DFT results

r²SCAN+rVV10 with HSE06 band edges gives I-42d AgGaS2(101) on Pnma CaZrO3(010) a valence band offset ΔEv (positive if lower in CaZrO₃) of 1.18 eV and a conduction band offset ΔEc (positive if lower in CaZrO₃) of -2.18 eV.
hybrid DFT (HSE06) predicts that MgHgSe2 (Pmn21) has a calculated energy gap of 1.29 eV.
r²SCAN+rVV10 gives TiN(100)/Ba₂ZnN₂(001) (remark: this method failed a lab check: work of separation) an ideal work of separation of 1.45 J m⁻².
DFT (r2SCAN) gives Fe₄Si₂Y (Pnnm) a magnetization M of 1.31 μB per atom.
r²SCAN+rVV10 with HSE06 band edges predicts that Pnma SrCaGe(100) on R-3m NaHoS2(0001) (remark: 4f levels left out) has a valence band offset ΔEv (positive if lower in NaHoS₂) of 2.69 eV and a conduction band offset ΔEc (positive if lower in NaHoS₂) of 0.437 eV.
r²SCAN+rVV10 gives Pnma GeS(100) on F-43m AlSb(110) an ideal work of separation of 0.312 J m⁻², a shortest interatomic distance across the interface of 2.32 Å and a dipole-induced potential shift at the interface of -0.733 eV.
r²SCAN+rVV10 gives hexagonal GaN(11-20)/Ca₃Ti₂O₇(110), lattice match 3 an ideal work of separation of 1.92 J m⁻², a shortest interatomic distance across the interface of 1.85 Å and a dipole-induced potential shift at the interface of 1.06 eV.
r²SCAN+rVV10 with HSE06 band edges gives I4/mmm ZrAl3(101) on R3m GeTe(11-20) (remark: this method failed a lab check: a barrier's change between two metals on one substrate) an n-type Schottky barrier of 0.734 eV.
r²SCAN+rVV10 with HSE06 band edges gives Pm-3m PrCd(100) on R-3m Ba3Nb2O8(01-12) (remark: this method failed a lab check: a barrier's change between two metals on one substrate; 4f levels left out) an n-type Schottky barrier of 1.16 eV and a p-type Schottky barrier of 5.03 eV.
r²SCAN+rVV10 predicts that P-3m1 CaI2(0001) on Fm-3m Li2O(111) has an ideal work of separation of 0.211 J m⁻², a shortest interatomic distance across the interface of 2.99 Å and a dipole-induced potential shift at the interface of 0.0185 eV.
r²SCAN+rVV10 gives Ta₂AlC(0001)/LuRh₂(111) an ideal work of separation of 5.59 J m⁻², a shortest interatomic distance across the interface of 2.64 Å and a contact potential difference of -0.0485 eV.
r²SCAN+rVV10 with HSE06 band edges gives an Al(110)/TlAsS₂(001) Schottky contact (remark: this method failed a lab check: a barrier's change between two metals on one substrate) an n-type Schottky barrier of 0.969 eV and a p-type Schottky barrier of 1.19 eV.